crystal; space group; case; functional; remark; result; measured
rhodium iridium oxide (RhIrO₄); Cmmm; neutral O vacancy (V(O)) (next to 2 Ir and 1 Rh), 24-atom host supercell, chemical potentials taken from the elemental phases; DFT-PBE; -; defect formation energy 3.0 eV; -
lithium gallium aluminum oxide (Li₃Ga₂AlO₆); C2/m; -; DFT-PBE; doubtful: it includes the strain energy of another functional's geometry; ΔEf -2.2 eV atom⁻¹; -
Ga₄S₂SeTe; P3m1; neutral Te on the Ga site (Te(Ga)) (site 4 of 4), 32-atom host supercell; PBE+D3; doubtful: the moment doesn't fit the electron count, so bands are partly filled on this k-mesh; "cell spin magnetic moment 0.557 μB; maximum site-projected spin moment 0.105 μB"; -
C₄Si₃Ta; P3m1; neutral Ta on the Si site (Ta(Si)) (site 1 of 3), 32-atom host supercell; AM05; -; average DOS within approximately ±0.4 eV of the Fermi level 0.229 states/eV per atom; -
Al₂NP; R3m; Ge incorporated on the P sublattice (Ge(P)), 1 of 7 replaced; DFT-r2SCAN; -; "calculated largest eigenvalue gap in the neighborhood of the Fermi level 0.341 eV; calculated energy of the lowest unoccupied state relative to the highest occupied state 0.000 eV"; -
cobalt nickel silicide (CoNiSi₄); R3̄m; In incorporated on the Si sublattice (In(Si)) (4-fold site), 1 of 16 replaced; PET-OMat-S (machine-learned potential); -; ΔE_sub 1.4 eV; -
hafnium zirconium nickel phosphide (HfZrNiP); P2₁/m; -; PET-OMat-S (machine-learned potential); without LO-TO splitting; top zone-centre optical mode 348 1/cm; -
phi-AgIn₂; I4/mcm; (1 0 1)-oriented surface, t_film = 13.4 Å; DFT-PBEsol; -; calculated band gap 0.0 eV; bulk AgIn2 (C16, I4/mcm): band gap 0 eV (a metal, no gap)